Relaxed structures from a DFT study of P substituting for Si at the coincidence interface of tetragonal WSi2(110) with Ta-terminated WC-type TaN(0001)

They can include metastable forms and reference structures, such as a clean host or a free molecule. Learned potentials proposed many of the starting structures, and made any amorphous part.

A periodic cell (N27PSi47Ta36W24), relaxed in r2SCAN with the first 30 atoms held:
135
Lattice="9.0291 0 0 4.4596 7.8509 0 -0.1231 0.2119 24.719" pbc="T T T"
Si 3.441 1.453 0.026
Si 12.507 6.702 0.018
N 5.983 5.327 20.612
N 1.55 2.692 20.703
N 4.555 2.67 20.68
N 7.56 2.696 20.681
N 3.017 5.288 20.718
N 9.033 5.284 20.68
N 4.517 7.924 20.723
N 7.547 7.917 20.694
N 10.522 7.92 20.73
Ta 7.423 4.5 22.035
Ta 6.108 1.781 22.132
Ta 4.52 4.399 22.071
Ta 9.045 6.99 22.148
Ta 6.052 7.072 22.096
Ta 3.102 1.817 22.225
Ta 9.1 1.89 22.154
Ta 10.508 4.349 22.18
Ta 12.052 7.009 22.234
Si 5.632 5.585 24.294
Si 10.167 2.918 24.442
Si 5.564 3.06 24.399
Si 10.132 5.704 24.447
Si 7.736 6.951 24.427
W 5.571 0.404 24.542
Si 7.836 1.638 24.463
W 3.317 4.338 24.533
W 1.064 0.369 24.561
W 7.966 4.25 24.55
Si 6.865 3.451 2.024
Si 4.592 4.755 2.046
Si 2.327 0.814 2.123
Si 6.857 0.834 2.061
W 9.119 2.128 2.091
W 4.61 2.152 2.083
Si 2.334 3.453 2.059
Si 9.101 4.75 2.051
W 6.84 6.056 2.074
W 11.334 6.063 2.096
Si 4.584 7.376 2.124
Si 9.075 7.371 2.064
Si 8.003 1.499 4.338
Si 10.229 2.792 4.341
W 3.463 4.105 4.341
W 7.976 4.108 4.348
Si 5.725 5.414 4.333
Si 7.948 6.71 4.328
W 1.235 0.173 4.365
W 5.744 0.18 4.352
Si 3.493 1.497 4.351
Si 5.727 2.795 4.352
Si 10.228 5.415 4.359
Si 12.459 6.714 4.356
Si 2.344 0.831 6.634
Si 6.873 0.837 6.61
W 4.606 2.145 6.622
W 9.125 2.147 6.627
Si 6.871 3.448 6.619
Si 2.346 3.456 6.608
Si 4.571 4.75 6.582
Si 9.09 4.752 6.623
W 6.821 6.066 6.629
W 11.356 6.068 6.628
Si 4.571 7.396 6.624
Si 9.101 7.387 6.61
Si 7.985 6.738 8.837
W 1.24 0.17 8.884
W 5.775 0.188 8.882
Si 3.478 1.503 8.902
Si 8.021 1.509 8.944
Si 5.74 2.765 8.901
Si 10.255 2.812 8.911
W 3.481 4.114 8.873
W 7.95 4.135 8.87
Si 10.243 5.406 8.905
P 5.752 5.452 8.86
Si 12.466 6.755 8.914
Si 9.059 7.374 10.945
Si 4.603 4.802 10.986
W 4.605 2.103 11.134
W 9.145 2.285 11.122
W 6.81 6.046 11.073
W 11.375 6.045 11.142
Si 2.441 3.447 11.243
Si 6.799 3.447 11.234
Si 9.055 4.857 11.247
Si 2.338 0.738 11.262
Si 6.921 0.786 11.311
Si 4.56 7.445 11.423
Ta 2.99 1.849 13.538
Ta 4.477 4.445 13.478
Ta 7.614 4.418 13.528
Ta 10.45 4.426 13.506
Ta 9.047 7.075 13.461
Ta 9.051 1.664 13.64
Ta 6.03 1.87 13.565
Ta 6.055 7.047 13.582
Ta 11.992 7.042 13.622
N 1.5 2.679 15.004
N 4.529 2.669 14.966
N 7.557 2.677 15.003
N 2.994 5.298 14.977
N 6.024 5.297 14.966
N 9.045 5.308 14.984
N 7.519 7.936 14.99
N 10.508 7.927 15.01
N 4.498 7.859 15.068
Ta 3.034 1.812 16.411
Ta 6.051 1.811 16.415
Ta 9.056 1.801 16.441
Ta 4.523 4.423 16.385
Ta 7.533 4.426 16.39
Ta 10.544 4.421 16.402
Ta 6.015 7.035 16.421
Ta 9.023 7.049 16.397
Ta 12.028 7.035 16.443
N 4.536 2.679 17.837
N 7.549 2.681 17.843
N 3.012 5.297 17.846
N 6.021 5.295 17.82
N 9.038 5.303 17.829
N 7.521 7.921 17.843
N 1.536 2.681 17.857
N 4.497 7.912 17.866
N 10.52 7.913 17.854
Ta 4.522 4.429 19.247
Ta 7.533 4.43 19.243
Ta 3.051 1.809 19.291
Ta 6.058 1.81 19.276
Ta 9.064 1.809 19.295
Ta 10.547 4.43 19.286
Ta 9.029 7.04 19.276
Ta 12.035 7.045 19.309
Ta 6.012 7.051 19.263

A slab (N27PSi47Ta36W24), relaxed in r2SCAN with the first 30 atoms held:
135
Lattice="9.0291 0 0 4.4596 7.8509 0 0 0 35.37" pbc="T T F"
N 3.087 0.066 13.647
N 4.555 2.67 13.633
N 7.56 2.696 13.634
N 5.983 5.327 13.565
N 9.033 5.284 13.633
N 0.057 0.073 13.676
N 6.062 0.069 13.683
N 1.55 2.692 13.656
N 3.017 5.288 13.671
Ta 4.52 4.399 15.024
Ta 7.423 4.5 14.988
Ta 6.052 7.072 15.049
Ta 6.108 1.781 15.085
Ta 9.1 1.89 15.107
Ta 10.508 4.349 15.133
Ta 9.045 6.99 15.101
Ta 3.102 1.817 15.178
Ta 12.052 7.009 15.187
Si 5.632 5.585 17.247
Si 7.836 1.638 17.416
Si 10.167 2.918 17.395
Si 5.564 3.06 17.352
Si 10.132 5.704 17.4
Si 7.736 6.951 17.38
W 1.064 0.369 17.514
W 5.571 0.404 17.495
W 7.966 4.25 17.503
W 3.317 4.338 17.486
Si 3.318 1.665 17.698
Si 12.384 6.914 17.69
P 3.11 0.096 4.732
Ta 6.079 1.826 6.506
Ta 9.044 1.83 6.517
Ta 3.043 1.861 6.474
Ta 4.526 4.442 6.517
Ta 7.547 4.401 6.508
Ta 10.567 4.439 6.524
Ta 5.991 7.034 6.469
Ta 9.071 7.022 6.474
Ta 12.045 7.037 6.524
N 3.06 0.07 7.935
N 6.08 0.07 7.982
N 9.067 0.072 7.981
N 4.552 2.691 7.977
N 7.555 2.683 7.966
N 10.555 2.695 7.984
N 3.021 5.306 7.984
N 6.029 5.295 7.971
N 9.047 5.291 7.979
Ta 6.019 7.049 9.345
Ta 3.046 1.813 9.354
Ta 6.052 1.81 9.359
Ta 9.068 1.811 9.365
Ta 4.531 4.43 9.36
Ta 7.542 4.433 9.35
Ta 10.551 4.43 9.372
Ta 9.03 7.047 9.352
Ta 12.037 7.048 9.376
N 0.044 0.069 10.808
N 3.061 0.074 10.794
N 6.07 0.066 10.809
N 1.54 2.68 10.813
N 4.54 2.677 10.799
N 7.556 2.681 10.797
N 3.016 5.309 10.813
N 6.029 5.308 10.782
N 9.043 5.305 10.797
Ta 3.053 1.81 12.242
Ta 6.062 1.811 12.227
Ta 9.066 1.81 12.241
Ta 4.524 4.433 12.206
Ta 7.534 4.431 12.198
Ta 10.551 4.431 12.243
Ta 9.032 7.042 12.229
Ta 6.014 7.054 12.209
Ta 12.038 7.048 12.257
Si 6.733 1.043 19.737
W 4.485 2.362 19.747
Si 2.208 3.662 19.737
Si 6.738 3.66 19.703
Si 4.468 4.965 19.726
Si 8.976 4.96 19.728
W 6.712 6.265 19.735
Si 8.946 7.578 19.741
Si 2.204 1.024 19.8
W 8.995 2.335 19.752
W 11.207 6.271 19.76
Si 4.455 7.583 19.801
W 1.105 0.379 22.028
W 5.614 0.386 22.009
Si 3.363 1.701 22.029
Si 7.869 1.7 22.013
Si 5.601 3.001 22.032
Si 10.106 3.001 22.016
W 3.338 4.313 22.009
W 7.848 4.311 22.008
Si 5.595 5.618 22.019
Si 10.097 5.62 22.038
Si 7.822 6.917 22.012
Si 12.332 6.922 22.035
Si 2.232 1.04 24.306
Si 6.734 1.035 24.304
W 4.472 2.356 24.274
W 8.995 2.35 24.262
Si 2.217 3.661 24.292
Si 6.729 3.659 24.293
Si 4.456 4.963 24.298
Si 8.971 4.965 24.301
W 6.712 6.276 24.284
W 11.223 6.265 24.277
Si 4.441 7.582 24.301
Si 8.958 7.584 24.291
W 1.1 0.391 26.52
W 5.644 0.4 26.483
W 3.337 4.313 26.532
W 7.851 4.304 26.519
Si 3.375 1.665 26.614
Si 7.862 1.691 26.559
Si 5.592 2.997 26.589
Si 10.12 3.006 26.559
Si 5.599 5.629 26.594
Si 10.081 5.653 26.613
Si 7.845 6.936 26.62
Si 12.334 6.923 26.591
W 4.458 2.348 28.736
W 8.973 2.338 28.666
W 6.72 6.282 28.728
W 11.211 6.258 28.736
Si 6.691 1.01 28.838
Si 2.192 3.646 28.838
Si 6.769 3.649 28.841
Si 4.436 4.952 28.831
Si 4.455 7.625 28.842
Si 2.16 1.055 28.873
Si 8.952 4.898 28.873

A slab (N27PSi47Ta36W24), relaxed in r2SCAN with the first 30 atoms held:
135
Lattice="9.0291 0 0 4.4596 7.8509 0 0 0 35.37" pbc="T T F"
N 3.087 0.066 13.647
N 4.555 2.67 13.633
N 7.56 2.696 13.634
N 5.983 5.327 13.565
N 9.033 5.284 13.633
N 0.057 0.073 13.676
N 6.062 0.069 13.683
N 1.55 2.692 13.656
N 3.017 5.288 13.671
Ta 4.52 4.399 15.024
Ta 7.423 4.5 14.988
Ta 6.052 7.072 15.049
Ta 6.108 1.781 15.085
Ta 9.1 1.89 15.107
Ta 10.508 4.349 15.133
Ta 9.045 6.99 15.101
Ta 3.102 1.817 15.178
Ta 12.052 7.009 15.187
Si 5.632 5.585 17.247
Si 7.836 1.638 17.416
Si 10.167 2.918 17.395
Si 5.564 3.06 17.352
Si 10.132 5.704 17.4
Si 7.736 6.951 17.38
W 1.064 0.369 17.514
W 5.571 0.404 17.495
W 7.966 4.25 17.503
W 3.317 4.338 17.486
Si 3.318 1.665 17.698
Si 12.384 6.914 17.69
Ta 3.048 1.815 6.507
Ta 6.058 1.813 6.505
Ta 9.068 1.814 6.508
Ta 4.533 4.432 6.502
Ta 7.545 4.431 6.5
Ta 10.555 4.432 6.508
Ta 9.032 7.049 6.506
Ta 12.04 7.049 6.509
Ta 6.021 7.05 6.503
N 0.047 0.07 7.974
N 3.06 0.07 7.971
N 6.07 0.068 7.974
N 1.536 2.686 7.975
N 4.545 2.684 7.97
N 7.556 2.684 7.97
N 3.02 5.305 7.973
N 6.031 5.304 7.964
N 9.044 5.304 7.97
Ta 7.542 4.43 9.348
Ta 3.046 1.812 9.363
Ta 6.055 1.812 9.359
Ta 9.066 1.813 9.363
Ta 4.53 4.43 9.352
Ta 10.552 4.43 9.363
Ta 6.018 7.049 9.354
Ta 9.03 7.048 9.361
Ta 12.037 7.048 9.368
N 0.042 0.069 10.807
N 3.061 0.074 10.802
N 6.072 0.065 10.808
N 1.539 2.682 10.812
N 4.541 2.679 10.798
N 7.556 2.681 10.795
N 3.016 5.309 10.805
N 6.028 5.305 10.781
N 9.045 5.303 10.796
Ta 3.053 1.81 12.245
Ta 6.062 1.812 12.227
Ta 9.066 1.811 12.241
Ta 4.524 4.433 12.204
Ta 7.535 4.431 12.198
Ta 10.55 4.431 12.242
Ta 9.032 7.042 12.232
Ta 6.013 7.054 12.212
Ta 12.038 7.048 12.255
Si 6.733 1.042 19.737
W 4.486 2.361 19.75
Si 2.209 3.661 19.737
Si 6.739 3.659 19.7
Si 4.468 4.964 19.725
Si 8.976 4.958 19.728
W 6.713 6.264 19.738
Si 8.947 7.578 19.74
Si 2.204 1.023 19.799
W 8.995 2.335 19.754
W 11.208 6.271 19.762
Si 4.457 7.583 19.799
W 1.105 0.379 22.03
W 5.616 0.385 22.015
Si 3.365 1.7 22.027
Si 7.873 1.7 22.013
Si 5.602 3.001 22.029
Si 10.107 2.999 22.016
W 3.338 4.311 22.013
W 7.85 4.308 22.011
Si 5.594 5.615 22.016
Si 10.099 5.618 22.036
Si 7.821 6.914 22.011
Si 12.334 6.919 22.032
Si 2.227 1.035 24.298
Si 6.742 1.036 24.287
W 4.479 2.346 24.282
W 8.993 2.346 24.277
Si 2.218 3.658 24.298
Si 6.73 3.658 24.296
Si 4.456 4.96 24.301
Si 8.967 4.958 24.293
W 6.707 6.27 24.279
W 11.221 6.27 24.284
Si 4.444 7.579 24.303
Si 8.961 7.583 24.29
W 1.104 0.38 26.528
W 5.607 0.375 26.539
W 7.846 4.308 26.528
Si 3.352 1.697 26.579
Si 7.877 1.696 26.572
Si 5.595 2.992 26.586
Si 10.113 2.997 26.582
W 3.338 4.309 26.551
Si 5.595 5.622 26.6
Si 10.101 5.612 26.578
Si 7.823 6.92 26.557
Si 12.335 6.923 26.588
W 4.491 2.294 28.703
W 8.993 2.346 28.696
W 6.756 6.299 28.707
W 11.183 6.307 28.704
Si 6.783 1.059 28.829
P 9.043 7.63 28.847
Si 2.149 1.049 28.894
Si 2.27 3.688 28.899
Si 6.76 3.694 28.878
Si 4.427 4.943 28.908
Si 8.944 4.886 28.894
Si 4.494 7.589 28.879

A slab (N27PSi47Ta36W24), relaxed in r2SCAN with the first 30 atoms held:
135
Lattice="9.0291 0 0 4.4596 7.8509 0 0 0 35.37" pbc="T T F"
N 3.087 0.066 13.647
N 4.555 2.67 13.633
N 7.56 2.696 13.634
N 5.983 5.327 13.565
N 9.033 5.284 13.633
N 0.057 0.073 13.676
N 6.062 0.069 13.683
N 1.55 2.692 13.656
N 3.017 5.288 13.671
Ta 4.52 4.399 15.024
Ta 7.423 4.5 14.988
Ta 6.052 7.072 15.049
Ta 6.108 1.781 15.085
Ta 9.1 1.89 15.107
Ta 10.508 4.349 15.133
Ta 9.045 6.99 15.101
Ta 3.102 1.817 15.178
Ta 12.052 7.009 15.187
Si 5.632 5.585 17.247
Si 7.836 1.638 17.416
Si 10.167 2.918 17.395
Si 5.564 3.06 17.352
Si 10.132 5.704 17.4
Si 7.736 6.951 17.38
W 1.064 0.369 17.514
W 5.571 0.404 17.495
W 7.966 4.25 17.503
W 3.317 4.338 17.486
Si 3.318 1.665 17.698
Si 12.384 6.914 17.69
Ta 3.048 1.815 6.507
Ta 6.058 1.813 6.505
Ta 9.068 1.814 6.508
Ta 4.533 4.432 6.502
Ta 7.545 4.431 6.5
Ta 10.555 4.432 6.508
Ta 9.032 7.049 6.506
Ta 12.04 7.049 6.509
Ta 6.021 7.05 6.503
N 0.047 0.07 7.974
N 3.06 0.07 7.971
N 6.07 0.068 7.974
N 1.536 2.686 7.975
N 4.545 2.684 7.97
N 7.556 2.684 7.97
N 3.02 5.305 7.973
N 6.031 5.304 7.964
N 9.044 5.304 7.97
Ta 7.542 4.43 9.348
Ta 3.046 1.812 9.363
Ta 6.055 1.812 9.359
Ta 9.066 1.813 9.363
Ta 4.53 4.43 9.351
Ta 10.552 4.43 9.363
Ta 6.018 7.049 9.354
Ta 9.03 7.048 9.361
Ta 12.037 7.048 9.368
N 0.042 0.069 10.807
N 3.061 0.074 10.802
N 6.072 0.065 10.808
N 1.539 2.682 10.812
N 4.541 2.679 10.798
N 7.556 2.681 10.795
N 3.016 5.309 10.805
N 6.028 5.305 10.781
N 9.045 5.303 10.796
Ta 3.053 1.81 12.245
Ta 6.062 1.812 12.227
Ta 9.066 1.811 12.241
Ta 4.524 4.433 12.204
Ta 7.535 4.431 12.198
Ta 10.55 4.431 12.242
Ta 9.032 7.042 12.232
Ta 6.014 7.054 12.212
Ta 12.038 7.048 12.255
Si 6.731 1.041 19.736
Si 2.208 3.66 19.736
Si 6.738 3.658 19.7
Si 4.467 4.962 19.724
Si 8.975 4.957 19.728
W 6.712 6.263 19.741
Si 8.947 7.577 19.739
Si 2.203 1.022 19.796
W 8.993 2.334 19.757
W 4.484 2.36 19.753
W 11.207 6.269 19.764
Si 4.457 7.582 19.799
W 1.104 0.378 22.029
W 5.614 0.38 22.018
Si 3.363 1.698 22.027
Si 7.871 1.698 22.013
Si 5.599 2.998 22.029
Si 10.105 2.996 22.017
W 3.334 4.311 22.015
W 7.848 4.306 22.015
Si 5.594 5.614 22.015
Si 10.097 5.616 22.034
Si 7.82 6.913 22.011
Si 12.329 6.916 22.03
Si 2.224 1.031 24.308
Si 6.734 1.042 24.288
W 4.473 2.342 24.284
W 8.991 2.34 24.282
Si 2.215 3.656 24.296
Si 6.73 3.654 24.296
Si 4.46 4.949 24.287
Si 8.963 4.954 24.295
W 6.704 6.27 24.282
W 11.231 6.274 24.306
Si 4.451 7.583 24.274
Si 8.959 7.579 24.295
W 1.083 0.367 26.532
W 5.642 0.365 26.526
W 3.333 4.332 26.526
W 7.842 4.301 26.531
Si 3.354 1.689 26.586
Si 7.866 1.715 26.589
Si 5.585 2.988 26.585
Si 10.11 2.981 26.586
Si 5.605 5.599 26.588
Si 10.061 5.593 26.579
Si 7.814 6.925 26.586
P 12.309 6.901 26.58
W 4.473 2.34 28.703
W 8.995 2.339 28.709
W 6.705 6.272 28.709
W 11.244 6.281 28.654
Si 2.198 1.016 28.874
Si 6.705 1.023 28.889
Si 2.252 3.687 28.88
Si 6.765 3.674 28.88
Si 4.431 4.931 28.889
Si 8.936 4.938 28.881
Si 4.503 7.612 28.934
Si 9.007 7.594 28.88
